First-principles data

[rev-vdW-DF2//r2SCAN+rVV10] (2×1) Si(100) with Cl on every dimer atom, one each, etch step (*Ge)SiCl3 + Cl(g) → *Ge• + SiCl4(g) (Cl• breaking the last Si-Ge back bond, from the Si side; once the site has reacted with 2 Cl2; Ge in place of three of the site's Si neighbours), periodic surface cell, 1.18 nm² in area (remark: not checked against measurements; includes the strain of a crowded layer; other bonds change too): E_des(product) = 0.30 eV
[scalar-relativistic ωB97M-V] He + Bi system (two neutral atoms in free space), lowest-lying state found, measured from the free-atom dissociation limit (remark: not checked against measurements; lacks spin-orbit coupling, which matters here): pair potential V(r) at r = 1.2 Å = 12.97 eV, pair potential V(r) at r = 1.3 Å = 8.837 eV, pair potential V(r) at r = 1.4 Å = 6.162 eV, pair potential V(r) at r = 1.5 Å = 4.424 eV, pair potential V(r) at r = 1.6 Å = 3.291 eV, pair potential V(r) at r = 1.8 Å = 2.068 eV
[r2SCAN ΔSCF] monoclinic GaInO₄Zn (P2/m, no. 10), Zn–vacancy complex (Zn_Ga–Va_O), Ga and Zn ordered in rows, charge -1, on the O site with 2 Ga at 1.88 to 2.15 Å and 2 Zn at 1.97 Å, atom: Ga with 5 O at 1.86 to 2.20 Å, 3.3 Å from the defect (remark: such values missed their lab check, which had only other elements): Ga 2p core-level binding energy shift from the defect-free crystal = -0.48 eV, initial-state Ga 2p binding-energy shift with respect to the pristine crystal = -0.46 eV, core-hole screening component of the gallium 2p XPS chemical shift vs. the defect-free crystal = -0.02 eV
[HSE06 on r2SCAN geometries] amorphous 3:1:1 indium-gallium-zinc oxide, Ga atom (bonded to 4 O; to 5 O without the defect; 2.51 Å from the defect) at an O vacancy (charge +2; the missing O was bonded to 2 In, 1 Ga and 1 Zn; nearest metals Zn at 2.1 Å, In at 2.4 Å, Ga at 2.5 Å, In at 2.7 Å and Zn at 3.3 Å) (remark: such values missed their lab check; a learned potential made the glass; includes a lasting rearrangement of the glass): ⁷¹Ga quadrupolar coupling constant C_Q = 17.0 MHz
[r2SCAN meta-GGA] cubic SZn (F-43m, no. 216), undissociated 60° dislocation, b = 1/2⟨110⟩, line direction ⟨110⟩, slip plane (111), lowest-energy core found, periodic dislocation dipole, core separation 18 Å (remark: not checked against measurements): lower end of the bond-angle range at the S core = 81 degrees, max. bond angle, S dislocation core = 136 degrees, lowest Voronoi volume change per atom with respect to the bulk, S core = -5.6 %, max. ΔV/V_bulk of the atomic Voronoi cells at the S core = 15.8 %
[r2SCAN on HSE06 geometries] 3C-CSi (F-43m, no. 216), O–vacancy complex (O_C–Va_Si), 3C polytype, charge 0, spin 1, about C3v symmetry, nucleus: Si with 4 C at 1.83 to 1.91 Å, 1.83 Å from the atom with the most spin, mean of 6 alike (remark: the isotropic part lacks core polarization): isotropic ²⁹Si hyperfine parameter A_iso = 10.6 MHz, anisotropic ²⁹Si hyperfine constant b (A∥ = a + 2b) = -0.48 MHz
[HSE06 ΔSCF on r2SCAN geometries] non-crystalline In-Ga oxide of metal composition In:Ga = 1:2, In atom (with a share of the trapped electrons; neighbours O at 2.21, 2.32 and 2.37 Å; H at 2.26 Å; nearest metal Ga at 3.14 Å; 2.02 Å from the defect) at an O vacancy holding one H (charge -1; as H on metal; the missing O was bonded to 1 In and 3 Ga; nearest metals In at 2.0 Å, Ga at 2.1 Å, Ga at 2.2 Å, Ga at 2.4 Å and Ga at 3.2 Å) (remark: not checked against measurements; a learned potential made the glass; metals trap two of the electrons, and in HSE06 such forms are almost never as stable as charge +1; without the cell's charged background, about 0.2 eV higher per unit of positive charge): indium 3d core-level binding energy minus its mean value in the film without defects = -0.52 eV
[scalar-relativistic r2SCAN] Cu + Ga system (two neutral atoms in free space), lowest-energy spin-unrestricted solution found: ⟨S**2⟩ at r = 0.25 Å = 2.00, ⟨S**2⟩ at r = 0.3 Å = 2.00, ⟨S**2⟩ at r = 0.35 Å = 2.00, ⟨S**2⟩ at r = 0.4 Å = 2.00, ⟨S**2⟩ at r = 0.45 Å = 2.00, ⟨S**2⟩ at r = 0.5 Å = 2.01